1. a-InGaZnO₄ (low density, 5.24 g/cc), O atom (bonded to 1 In and 2 Ga; 3.58 Å from the defect) at an O vacancy (charge 0; the missing O was bonded to 2 In and 1 Zn; nearest metals In at 1.6 Å, In at 1.7 Å, Zn at 2.2 Å, Ga at 3.2 Å and Zn at 3.3 Å): r2SCAN (remark: such values missed their lab check; a learned potential made the glass) ¹⁷O quadrupolar coupling constant C_Q 3.83 MHz, electric-field-gradient (EFG) asymmetry η 0.29